compound, case, theory, remark, result
underdense amorphous InGaZnO₄ of density 4.75 g/cm³, "In atom (bonded to 5 O at 2.08 to 2.25 Å), defect-free, quenched sample 7", LAK on r²SCAN geometries, "such values missed their lab check, which had only other elements; a learned potential made the glass", ¹¹⁵In NMR quadrupolar coupling parameter C_Q 214 MHz
amorphous In-Ga-Zn oxide (In:Ga:Zn = 2:1:1), "In atom (bonded to 4 O and 1 H; to 5 O without the defect; 1.93 Å from the defect) at interstitial H (charge -1; as H on metal; nearest metals In at 1.9 Å, In at 1.9 Å, In at 2.9 Å, Zn at 3.3 Å and Ga at 3.4 Å)", DFT (r2SCAN), "such values missed their lab check, which had only other elements; a learned potential made the glass; usually not the lowest form at this charge", ¹¹⁵In NMR quadrupolar coupling parameter C_Q 224 MHz; EFG asymmetry parameter η 0.26
a-InGaZnO (In:Ga:Zn = 4:1:1), "In atom (bonded to 5 O at 2.08 to 2.17 Å) (the higher in coupling of 2 such), defect-free, quenched sample 2", DFT (r2SCAN), "such values missed their lab check, which had only other elements; a learned potential made the glass", ¹¹⁵In NMR quadrupolar coupling parameter C_Q 267 MHz; EFG asymmetry parameter η 0.78
a-InGaZnO (In:Ga:Zn = 10:1:1), "In atom (bonded to 5 O; 3.56 Å from the defect) at an O vacancy holding one H (charge -1; as H on metal; the missing O was bonded to 4 In; nearest metals In at 2.2 Å, In at 2.2 Å, In at 2.2 Å, In at 2.3 Å and In at 3.6 Å)", HSE06 on r²SCAN geometries, "such values missed their lab check, which had only other elements; a learned potential made the glass; it may ionize in a larger cell; metals trap two of the electrons, and in HSE06 such forms are almost never as stable as charge +1; the sign means little, as η is near 1", ¹¹⁵In NMR quadrupolar coupling parameter C_Q 258 MHz
In-Ga-O in the amorphous phase (In:Ga at. ratio 1:1), "In atom (bonded to 4 O; 3.37 Å from the defect) at interstitial H (charge -1; as H on metal; nearest metals In at 1.8 Å, Ga at 2.3 Å, Ga at 2.9 Å, In at 3.0 Å and Ga at 3.2 Å)", LAK on r²SCAN geometries, "such values missed their lab check, which had only other elements; a learned potential made the glass; usually not the lowest form at this charge", ¹¹⁵In NMR quadrupolar coupling parameter C_Q -331 MHz
In-Ga-O in the amorphous phase (In:Ga at. ratio 3:1), "In atom (bonded to 5 O at 2.07 to 2.29 Å) (the higher in coupling of 2 such), defect-free, quenched sample 2", r²SCAN with semicore states, "such values missed their lab check, which had only other elements; a learned potential made the glass", ¹¹⁵In NMR quadrupolar coupling parameter C_Q 243 MHz